According to HISS, LaSnO [P4/nmm] has a calculated band gap by HISS of 0.00 eV.